Simulation summary

As2Te3 (C2/m), sheet, 1 layer
functional: PBE+D3(BJ)
EA: 4.05 eV

ZrVC2 (P4/mmm), N substituting for C (next to 4 V and 2 Zr), 1 of 16 replaced
functional: LDA
substitution energy: -2.64 eV

2H-Ag, (0001)-oriented surface, 9.5 Å thick film
functional: r2SCAN
work function φ: 4.49 eV
experimental value: Ag (Fm-3m): work function = 4.31 eV (zero-temperature intercept of linear fit in T)

Ga4AlP5 (I-4)
functional: PBE
remark: doubtful
CBM effective mass: 0.34 m0

MgMn6Sn6 (P6/mmm)
functional: PBEsol
E_form: -0.04 eV/atom

NbWSe4 (Cm), two-dimensional structure, thickness 1 layer
functional: rev-vdW-DF2
DOS within ~0.2 eV of E_F: 0.600 states/eV per atom

PtPdSi2 (Pmc21), (010)-oriented surface, 6.0 Å thick film
functional: r²SCAN+SOC
surface energy γ: 2.06 J/m2

Ge2WCrTe6 (R3)
functional: vdW-DF-cx
DOS within ~0.2 eV of E_F: 0.752 states/eV per atom
spin polarization P close to the Fermi level: 4.16 %
maximum site-projected spin moment: 3.250 Bohr magnetons

CuCrGe2O6 (R3)
functional: PBE
maximum site-projected spin moment: 2.430 Bohr magnetons

ScInGaN3 (P3m1), neutral N vacancy (next to 3 In and 3 Sc), 24-atom cell
functional: revTPSS
remark: doubtful: the moment doesn't fit the electron count, so bands are partly filled on this k-mesh
total magnetization of the cell: 0.781 Bohr magnetons
maximum site-projected spin moment: 0.094 Bohr magnetons

Ga4AlP4As (Cm), Zn substituting for Ga (site 1 of 4), 1 in 12
functional: r2SCAN
length of lattice vector a: 6.721 Å
lattice constant b: 3.877 Å
unit-cell edge length c: 16.05 Å
avg. dopant–NN distance (4 neighbors): 2.361 Å
change in average atomic volume: -0.234 %

SnGeO4, (001) film, about 8 Å thick ({101} on the underlying tetragonal axes), with S for the outermost O
functional: HSE06
computed minimum direct band gap: 1.670 eV

TiSiC2 (P3m1), neutral vacant Si site, pure-element reservoirs, 36-atom supercell
functional: r2SCAN
remark: doubtful: it includes the strain energy of another functional's geometry
formation energy: 5.69 eV

dolomite-type MgCdC2O6 (R-3), Ca substituting for Mg, 1 in 4
functional: r2SCAN
length of lattice vector a: 4.842 Å
unit-cell edge length c: 15.85 Å
avg. dopant–NN distance (6 neighbors): 2.284 Å
change in average atomic volume: 3.998 %

CoCu (P-6m2), (11-20) surface, 8.6 Å film
functional: PBE
remark: doubtful: it includes the strain energy of another functional's geometry
surface energy γ: 2.39 J/m2

scheelite-type ZrGeO4, (001)-oriented surface, 13.2 Å thick film
functional: PBEsol
EA: 3.65 eV